At the PBEsol level, the band of the Si-O stretch of O bonded to Hf and Si (mixed with the Hf-O stretch of O bonded to Hf and Si; one mode per cell) at the reacting site after the step Hf-O-H* + TiCl4 → Hf-O-TiCl3* + HCl (earlier: HfCl4 binds at O-H and loses Cl as HCl, then H2O replaces the grafted group's Cl with OH, releasing HCl (three times)) on α-cristobalite SiO₂(101) surface with 4.9 single silanol groups per nm² (cell area 1.6 nm²) (remark: such values missed their lab check in r2SCAN+rVV10; the product may have lower forms) shows a harmonic wavenumber of 1011 cm-1.